Compound  Symmetry  System  Functional  Remark  Result
gallium nitride (GaN)  -  interstitial nickel atom (Niᵢ), defect charge of 0  r2SCAN  such values missed their lab check, which had only other elements  initial-state chemical shift of the gallium 2p binding energy for one atom 2.1 Å from the centre of the defect, referenced to the perfect lattice 0.38 eV; gallium 2p initial-state core-level shift (CLS) in binding energy with respect to the pristine crystal, for the one atom with the lower value among 2 inequivalent types 2.3 Å from the center of the defect -0.03 eV; initial-state chemical shift of the gallium 2p binding energy, referenced to the perfect lattice, for the atom with the higher value of 2 distinct kinds lying 2.3 Å from the centre of the defect 0.08 eV; gallium 2p initial-state core-level shift (CLS) in binding energy with respect to the pristine crystal, for the one atom with the lower value among 2 inequivalent types 2.5 Å from the center of the defect -0.12 eV; initial-state chemical shift of the gallium 2p binding energy, referenced to the perfect lattice, for the atom with the higher value of 2 distinct kinds lying 2.5 Å from the centre of the defect -0.03 eV; initial-state chemical shift of the gallium 2p binding energy for one atom 2.8 Å from the centre of the defect, referenced to the perfect lattice -0.02 eV
zinc-blende GaAs  F-43m  Cu on Ga's site next to Si on As's site, charge -1  r2SCAN  such values missed their lab check, which had only other elements; one k-point can split like atoms by about 0.3 eV  initial-state contribution to the Ga 2p XPS binding-energy shift from the pristine crystal, averaged over 2 atoms 3.0 Å from the defect centre -0.54 eV; initial-state chemical shift of the gallium 2p binding energy for one atom 3.1 Å from the centre of the defect, referenced to the perfect lattice -0.60 eV; initial-state contribution to the Ga 2p XPS binding-energy shift from the pristine crystal, averaged over 4 atoms 4.2 Å from the defect centre -0.38 eV; initial-state contribution to the Ga 2p XPS binding-energy shift from the pristine crystal, averaged over 2 atoms 4.8 Å from the defect centre -0.12 eV; initial-state chemical shift of the gallium 2p binding energy for one atom 4.9 Å from the centre of the defect, referenced to the perfect lattice -0.20 eV